According to DFT (PBEsol), a single Ti atom adsorbed on Rh(100) (remark: the same calculation in r2SCAN+rVV10 missed its lab check on metal adatoms) has an adsorption energy from the free atom (negative if bound) of -7.509 eV.

According to DFT-LDA, lanthanum- and hydrogen-doped tetragonal Hf0.5Zr0.5O2 (space group P42/nmc) with La on 6.25% of the cation sites and H on 3.12% of the anion sites (stress-free, one quasi-random Hf15Zr15La2O62H2 cell) (remark: not checked against measurements) has a shortest edge of the pseudocubic cell of 5.043 Å, a middle edge of the pseudocubic cell of 5.071 Å and a longest edge of the pseudocubic cell of 5.123 Å.

According to r²SCAN with half a core hole, an O atom (neighbours Zn at 1.98 Å (which has 4 O), In at 2.06 Å (5 O), In at 2.10 Å (5 O); 2.53 Å from the defect) at an O vacancy (charge 0; the missing O was bonded to 2 In and 2 Zn; nearest metals In at 2.0 Å, Zn at 2.0 Å, Zn at 2.1 Å, In at 2.4 Å and Zn at 3.4 Å) in amorphous oxide of In and Zn in the atomic ratio 1:2 (1 eV broadening, energy scale calibrated to ZnO's measured peak) (remark: such values missed their lab check; a learned potential made the glass; it may ionize in a larger cell) has an onset of the O K-edge absorption (where the cross-section reaches 0.25 Mb) of 530.71 eV, a centroid of the O K-edge absorption (over 528 to 548 eV) of 538.09 eV, a peak energy of the O K-edge absorption (1st of 3 peaks) of 533.0 eV, a peak energy of the O K-edge absorption (2nd of 3 peaks) of 537.0 eV and a peak energy of the O K-edge absorption (3rd of 3 peaks) of 542.1 eV.

At the PBEsol ΔSCF on r²SCAN+rVV10 geometries level, a C atom (bonded to H and 2 C, and to 3 Mo of the surface) of intact adsorbed Ru(EtCp)2 on clean Mo(110) (coverage 0.89 per nm²) (remark: not checked against measurements; partly dissociated, with a bond stretched by over 18%) shows a core-level C 1s binding-energy shift (relative to C bonded to H, 2 C and Ru in gaseous Ru(EtCp)2, 1.43, 1.43 and 2.18 Å from its heavy neighbours, after adding the adsorbate-free surface's work function) of -0.61 eV.

According to r²SCAN on HSE06 geometries, the N interstitial neighboring substitutional Bi (N_i–Bi_Si) in diamond cubic elemental silicon (charge +1, spin 1/2, about Cs symmetry, nucleus: Si with 4 Si at 2.36 Å, 9.56 Å from the atom with the most spin) (remark: sensitive to the k-mesh; the isotropic part lacks core polarization) has an isotropic ²⁹Si hyperfine coupling a of -18.9 MHz and an axial ²⁹Si hyperfine coupling b (A∥ = a + 2b) of -2.15 MHz.

At the DD-PBE0 on HSE06 geometries level, Si on Hf's site next to W on Hf's site in HfZrO4 (Pc) (polar orthorhombic phase, Hf and Zr in alternate (001) planes, charge +1, spin 1/2, about C1 symmetry, nucleus: Si with 4 O at 1.64 to 1.69 Å, part of the defect, 4.15 Å from the atom with the most spin) shows a net spin on the atom (in its Voronoi cell) of 0.000 electrons.

According to LC-ωPBE-D3(BJ)/SMD//B3LYP-D4 with no outer waters, the aqueous equilibrium [Mn(C2H7NO)(H2O)4]²⁺ + C2H7NO ⇌ [Mn(C2H7NO)2(H2O)2]²⁺ + 2 H2O (ligand, in any protonation state: ethanolamine) (remark: the same calculation in ωB97M-V/SMD missed its lab check; the method's mean absolute error on like measurements is 10.4 log units) has a log10 of the binding constant at 25 °C of 5.5.

According to HSE06 on r²SCAN geometries, an O atom (bonded to 1 In and 2 Ga; 3.02 Å from the defect) at an O vacancy holding one H (charge -1; as H on metal; the missing O was bonded to 1 In and 2 Ga; nearest metals Ga at 1.4 Å, Ga at 1.6 Å, In at 2.4 Å, Ga at 2.9 Å and Ga at 3.4 Å) in amorphous oxide of In and Ga in the atomic ratio 1:5 (remark: such values missed their lab check; a learned potential made the glass; metals trap two of the electrons, and in HSE06 such forms are almost never as stable as charge +1) has a quadrupole coupling C_Q of ¹⁷O of 4.56 MHz.

According to rev-vdW-DF2, the GaAs(110)-supported Zn_5 cluster (bare support) (lowest form found, unreacted with the surface) (remark: the same calculation in r2SCAN+rVV10 missed its lab check; may include a change of the surface itself; a cluster changed between flat and heaped in this method; the flat form isn't level) has an energy to detach one atom as an isolated adatom of 0.03 eV.

According to HISS, a silicon vacancy near the interface between SiO2 and Si0.75Ge0.25(110) strained to the Si lattice (2.6 Å into the Si0.75Ge0.25 from interface 2, at a site bonded to 2 Ge + 2 Si) (remark: one site in one model; the same calculation in HSE06 missed its lab check) has a transition level above valence band of Si0.75Ge0.25 (-1/-2) of 1.16 eV.

According to r²SCAN-D4//ωB97X-D3(BJ), the reactant complex of the gas-phase abstraction Co(tmeda)Cl2 + OH → Co(CH3N(CH2)CH2CH2N(CH3)CH3)Cl2 + H2O (triplet; tmeda: tetramethylethylenediamine) (remark: not checked against measurements; spin-contaminated) has an enthalpy at 298 K relative to the separated reactants of -182.1 kJ/mol.

According to hybrid DFT (HSE06), Mn substituting for Ba (MnBa) in rhombohedral barium titanium oxide (with the pure elements as reservoirs) (remark: a hybrid suits this metal reservoir poorly; not checked against measurements) has a formation energy with Fermi level in mid gap of 3.09 eV, a most stable charge with Fermi level in mid gap of 1 e, a formation energy with Fermi level at valence band top (charge +1) of 1.01 eV, a formation energy with Fermi level at valence band top (charge 0) of 3.45 eV and a formation energy with Fermi level at valence band top (charge -1) of 7.15 eV.

At the DFT (r2SCAN) level, the 12 O atoms (those within 4 Å of the defect) at an O vacancy holding one H (charge -1; as H on metal; the missing O was bonded to 2 In and 2 Zn; nearest metals Zn at 1.8 Å, In at 2.3 Å, In at 2.4 Å, Zn at 2.7 Å and Zn at 3.6 Å) in amorphous oxide of In and Zn in the atomic ratio 1:5 (remark: not checked against measurements; a learned potential made the glass; it may ionize in a larger cell; metals trap two of the electrons, and in HSE06 such forms are almost never as stable as charge +1; without the cell's charged background, about 0.2 eV higher per unit of positive charge) shows a mean initial-state O 1s binding-energy shift (relative to the same atoms without the defect) of -0.09 eV.

According to HSE06 ΔSCF on r²SCAN+rVV10 geometries, a Si atom (in a molecule with no bond to the surface; bonded to O and 3 C) of intact adsorbed SiMe3(OH) on a-SiO2 (4.1 OH/nm²) (coverage 0.69 per nm²) (remark: not checked against measurements; one small patch, and a learned potential made the glass; the surface is metastable, as it has a lower form) has a core-level Si 2p3/2 binding-energy shift (relative to Si bonded to O and 3 C in gaseous SiMe3(OH)) of -0.29 eV.

According to ωB97M-V//ωB97X-D3(BJ), the gas-phase dissociative ionization e⁻ + Te(tBu)Cl → Te(tBu)⁺ + Cl + 2 e⁻ (remark: not checked against measurements) has a thermochemical threshold energy at 0 K of 10.70 eV.

At the HSE06 ΔSCF on r²SCAN+rVV10 geometries level, a surface O atom (bonded to Ga and In, and to Al of the adsorbate; 1.2 Å below the adsorbate-free surface's top heavy atom) beside the adsorbed product of the step O-H* + O-AlEt2* → (O)2AlEt* + C2H6 (earlier: AlEt3 monomer binds at O-H and loses Et as C2H6) on a-InGaZnO4 (6.9 OH/nm²) (coverage 0.86 per nm²) (remark: its lab check passed, but had no case like this; one small patch, and a learned potential made the glass; the surface is metastable, as it has a lower form; the product may have lower forms) shows a core-level O 1s binding energy (from the vacuum level of the adsorbate-free surface, calibrated to one measured line) of 535.27 eV and a core-level O 1s binding-energy shift (relative to the substrate's own line) of 0.74 eV.